First-principles data

According to r2SCAN+rVV10, amorphous Ta75Zr19Nb6 oxide (remark: a learned potential made the glass) has a density of 6.879 g/cc, an elastic modulus of 93.3 GPa, a mean coordination of the cations of 5.75, an average bond length of 1.994 angstrom and a ΔE_form of -3.12 eV/atom.
According to r2SCAN, amorphous B7Co83P10 (remark: a learned potential made the glass) has a density of 8.316 g/cc, a mean coordination number of 12.2, an average bond length of 2.461 angstrom and a ΔE_form of -0.0118 eV/atom.
At the r2SCAN+rVV10 level, amorphous Ge50As12Te38 (remark: a learned potential made the glass) shows a density of 5.387 g/cc, an elastic modulus of 35.9 GPa, a mean coordination number of 3.16, an average bond length of 2.613 angstrom and a ΔE_form of 0.0821 eV/atom.
At the a learned potential level, amorphous Ga12Ge23Sb24Se41 shows a density of 5.120 g/cc, an atomic number density of 35.57 atoms/nm³ and a mean coordination number of 3.207.
At the r2SCAN+rVV10 level, amorphous Al0.5Te0.5O1.75 (remark: a learned potential made the glass) shows a density of 4.529 g/cc, an elastic modulus of 67.5 GPa, a mean coordination of the cations of 4.12, an average bond length of 1.852 angstrom and a ΔE_form of -2.06 eV/atom.
At the r2SCAN+rVV10 level, amorphous Ge22Sb29Se49 (remark: a learned potential made the glass) shows a density of 5.097 g/cc, an elastic modulus of 23.4 GPa, a mean coordination number of 2.77, an average bond length of 2.580 angstrom and a ΔE_form of -0.118 eV/atom.
At the r2SCAN+rVV10 level, amorphous Ag25Se9Te66 (remark: a learned potential made the glass) shows a density of 6.638 g/cc, an elastic modulus of 29.9 GPa, a mean coordination number of 3.83, an average bond length of 2.855 angstrom and a ΔE_form of 0.0429 eV/atom.
At the r2SCAN level, amorphous B27Co44Fe14Nb15 (remark: a learned potential made the glass) shows a density of 7.997 g/cc, a mean coordination number of 11.8, an average bond length of 2.456 angstrom and a ΔE_form of -0.0865 eV/atom.
At the r2SCAN+rVV10 level, amorphous As9S32Sb59 (remark: a learned potential made the glass) shows a density of 5.106 g/cc, an elastic modulus of 27.1 GPa, a mean coordination number of 2.75, an average bond length of 2.675 angstrom and a ΔE_form of -0.0277 eV/atom.
At the r2SCAN+rVV10 level, amorphous Al47Ti30Hf15Lu8 oxide (remark: a learned potential made the glass) shows a density of 5.152 g/cc, an elastic modulus of 142 GPa, a mean coordination of the cations of 5.38, an average bond length of 1.954 angstrom and a ΔE_form of -3.38 eV/atom.
At the r2SCAN level, amorphous Co18Fe67Nb8P7 (remark: a learned potential made the glass) shows a density of 7.785 g/cc, a mean coordination number of 12.5, an average bond length of 2.602 angstrom and a ΔE_form of 0.0127 eV/atom.
According to a learned potential, amorphous Si0.79Sc0.21O1.895 has a density of 2.425 g/cc, an atomic number density of 68.25 atoms/nm³ and an average cation CN of 4.247.